ordered Hf₀.₂₅Zr₀.₇₅O₂ (I4̄2m), +0.5% uniaxial deformation along [110] / PBEsol / E_strain 0.175 meV/atom / longitudinal stress in uniaxial tension (+) or compression (−) 1.176 GPa
CoNiGeSi (Pmc2₁), -4.5% uniaxial deformation along [100] / MACE-MPA-0 (machine-learned potential) / E_strain 5.749 meV/atom / longitudinal stress in uniaxial tension (+) or compression (−) -3.173 GPa
Ag2S (Cmcm), +2.4% biaxial strain in the (100) plane / MACE-MPA-0 (machine-learned potential) (remark: doubtful: it relaxed to a cell whose proportions differ from the given one's by over 8%) / E_strain 1.550 meV/atom / half-trace of the in-plane stress tensor (compression negative) 0.466 GPa
Ti₂TaVC₄ (C2/m), -4.5% (001) biaxial strain / GFN1-xTB (tight binding) / E_strain 80.54 meV/atom / half-trace of the in-plane stress tensor (compression negative) -36.34 GPa
MnReS₄ (P1̄), -0.75% uniaxial deformation along [001] / PBE+D3(BJ) / E_strain 0.714 meV/atom / longitudinal stress in uniaxial tension (+) or compression (−) -1.635 GPa
LiAgClBr (P4/mmm), -2.4% (100) biaxial strain / MACE-MPA-0 (machine-learned potential) / E_strain 3.679 meV/atom / half-trace of the in-plane stress tensor (compression negative) -1.121 GPa
ordered W₀.₇₅Mo₀.₂₅O₃ (R3̄), +1% (112̄0) biaxial strain / PET-OMAD-S (machine-learned potential) / E_strain -1.247 meV/atom / half-trace of the in-plane stress tensor (compression negative) 1.089 GPa
ordered InTe₀.₅S₀.₅ (Ima2), +1% uniaxial deformation along [100] / MACE-MPA-0 (machine-learned potential) (remark: doubtful: it relaxed to a cell whose proportions differ from the given one's by over 8%) / E_strain 0.468 meV/atom / longitudinal stress in uniaxial tension (+) or compression (−) 0.466 GPa
Cd₂HgS₂Se (P3m1), -0.8% (0001) biaxial strain / PBE+D3(BJ) / E_strain 0.833 meV/atom / half-trace of the in-plane stress tensor (compression negative) -0.630 GPa
Li₈SiGeO₈ (Amm2), -0.5% uniaxial deformation along [010] / rigid-ion Morse (force field) / E_strain 0.088 meV/atom / longitudinal stress in uniaxial tension (+) or compression (−) -0.592 GPa
Zr₂Ti₂VN₅ (R3̄m), +1.6% (0001) biaxial strain / SevenNet-0 (machine-learned potential) / E_strain 4.826 meV/atom / half-trace of the in-plane stress tensor (compression negative) 4.539 GPa
ordered Sn₀.₁₂₅Si₀.₃₇₅Ge₀.₅ (Amm2), -3% (010) biaxial strain / PET-OMAD-S (machine-learned potential) / E_strain 16.59 meV/atom / half-trace of the in-plane stress tensor (compression negative) -3.894 GPa
LiV₂O₄ (Fd3̄m), +1.5% (001) biaxial strain / CHGNet 0.3.0 (machine-learned potential) / E_strain -0.228 meV/atom / half-trace of the in-plane stress tensor (compression negative) 0.370 GPa
W₂MoO₉ (P3̄m1), +0.75% (0001) biaxial strain / PET-MAD-S 1.6 (machine-learned potential) / E_strain 1.240 meV/atom / half-trace of the in-plane stress tensor (compression negative) 1.992 GPa
Ge₄S₂SeTe (Pm), -1% (001) biaxial strain / rev-vdW-DF2 (remark: doubtful) / E_strain 1.674 meV/atom
vacancy-ordered double perovskite Cs2TeCl6 (Fm-3m), -1% uniaxial strain along [110] / PBEsol / E_strain 0.166 meV/atom / longitudinal stress in uniaxial tension (+) or compression (−) -0.173 GPa
ordered Sn₀.₂Si₀.₈C (R3m), +1.5% (0001) biaxial strain / GFN1-xTB (tight binding) / E_strain 7.825 meV/atom / half-trace of the in-plane stress tensor (compression negative) 6.983 GPa
Mg₄PbSiO₈ (F4̄3m), +2% (111) biaxial strain / PBEsol / E_strain 6.875 meV/atom / half-trace of the in-plane stress tensor (compression negative) 5.247 GPa
MoS₂, 2D slab, +4% equibiaxial in-plane strain / non-SCC DFTB+LJ (tight binding) / E_strain 65.66 meV/atom / average in-plane stress σ2D (+ tensile, − compressive) 8.034 N/m
4H-ZnS, -4.5% biaxial strain in (0001), no Poisson relaxation / PET-MAD-S 1.6+D3(BJ) (machine-learned potential) / E_strain 49.86 meV/atom / half-trace of the in-plane stress tensor (compression negative) -10.13 GPa
rutile (TiO₂), -2.4% strain along the [001] axis, no transverse cell relaxation / Buckingham (force field) / E_strain 8.409 meV/atom / longitudinal stress in uniaxial tension (+) or compression (−) -11.31 GPa
Ga5AlP6 (P3m1), -1% uniaxial strain along [1-100] / MACE-MPA-0 (machine-learned potential) / E_strain 0.728 meV/atom / longitudinal stress in uniaxial tension (+) or compression (−) -1.104 GPa
TiTa₂NbC₄ (Cmmm), shear strain of +4.5% between the [100] and [001] directions / PET-OMat-S (machine-learned potential) / E_strain 16.53 meV/atom / shear stress component 10.74 GPa
ZnTe, +3.6% (001) biaxial strain / PET-OMAD-S (machine-learned potential) / E_strain 13.21 meV/atom / half-trace of the in-plane stress tensor (compression negative) 2.005 GPa
Ru₂RhCo (P2/m), shear strain of +1.12% between the [100] and [010] directions / MACE-MPA-0 (machine-learned potential) / E_strain 0.863 meV/atom / shear stress component 1.839 GPa
Ta₃NbSe₁₆I₂ (F222), +1% uniaxial deformation along [001] / PBEsol / E_strain 0.305 meV/atom / longitudinal stress in uniaxial tension (+) or compression (−) 0.417 GPa
FePd₃Cu₃Al (P4̄m2), +2.4% biaxial strain in (001), no Poisson relaxation / PBEsol (remark: doubtful) / E_strain 16.46 meV/atom
rutile GeO₂ (P4₂/mnm), -1.2% uniaxial deformation along [001] / PET-OMAD-S (machine-learned potential) / E_strain 1.790 meV/atom / longitudinal stress in uniaxial tension (+) or compression (−) -5.084 GPa
In₄N₃As (Amm2), +2% biaxial strain in (010), no Poisson relaxation / GFN1-xTB (tight binding) / E_strain 6.834 meV/atom / half-trace of the in-plane stress tensor (compression negative) 2.688 GPa
Pt₇PdGeSi₇ (Pm), +1% (001) biaxial strain / PET-MAD-S 1.6 (machine-learned potential) / E_strain 2.115 meV/atom / half-trace of the in-plane stress tensor (compression negative) 2.188 GPa
FePd6Au (P4/mmm), +1.5% biaxial strain in the (110) plane / EAM (force field) / E_strain 5.015 meV/atom / half-trace of the in-plane stress tensor (compression negative) 3.609 GPa
Hf₂Si₂SO₇ (Cm), shear strain of +3.6% between the [100] and [010] directions / r2SCAN / E_strain 2.669 meV/atom / shear stress component 1.956 GPa